Computed values

| Crystal | Symmetry | System | Functional | Remark | Electron affinity [eV] |
|---|---|---|---|---|---|
| monoclinic CaP4 | P2_1/c | (010) face, 10.3 Å film | vdW-DF3-opt2 | - | 3.9 |
| trigonal CuLaMgP2 | P3m1 | (11-20) face, 8.2 Å film | DFT-HSE06 | - | 2.7 |
| trigonal ordered In0.5Ga0.5P0.5Sb0.5 | P3m1 | (11-20) face, 6.3 Å film | DFT-PBEsol | - | 4.7 |
| beta-NOTa | - | (110) face, 10.5 Å film | HLE17 | - | 4.9 |
| orthorhombic ordered Rb0.5Li0.5Br | Immm | (100) face, 6.4 Å film | r²SCAN+D3(BJ) | - | 1.5 |
| monoclinic ordered Hf0.5Ti0.5S2 | C2/m | nanosheet, 1 layer | HISS | - | 5.4 |
| InAl3As2Sb2 | R3m | (11-20) surface, 10.6 Å film | optB86b-vdW | - | 4.4 |
| delafossite CuO2Sc | R-3m | (11-20) face, 9.6 Å film | r²SCAN+D3(BJ)-ATM | - | 1.7 |
| orthorhombic CuLaO3 | Pbcm | (010) face, 12.6 Å film | WC | - | 4.1 |
| Ag2TeS | Cmc21 | (110) surface, 4.1 Å film | sX-LDA | doubtful: this k-mesh is coarse for a metal | 3.7 |
| Br5InNa4 | - | film, in (100) orientation,, about 14 Å thick ({310} on the underlying cubic axes), with Li for the outermost Na | DFT-HSE06 | - | 1.8 |
| monoclinic GeHfN2O | Cc | (010) face, 12.3 Å film | DFT-PBEsol | - | 3.0 |
| trigonal Br6IrNaRb2 | P-3m1 | (10-10) face, 12.7 Å film | DFT-r2SCAN | - | 3.0 |
| orthorhombic As2CaHgSr | Cmc2_1 | (010) face, 17.0 Å film | SG4 | - | 2.3 |
| monoclinic Cs4O4Rh | C2/m | (010) face, 9.9 Å film | AM05 | - | 2.6 |
| monoclinic BaIS | C2/m | (010) face, 6.4 Å film | DFT-PBEsol | - | 2.6 |